Calculated properties

Crystal, Symmetry, Functional, Result
BaAgMgF6, C2/m, r2SCAN, formation energy -3.08 eV per atom
IrSn3Ge, C2/m, r2SCAN, mean Bader basin volume (Ir) 22.8 Å³; mean Bader basin volume (Sn) 23.4 Å³; mean Bader basin volume (Ge) 19.4 Å³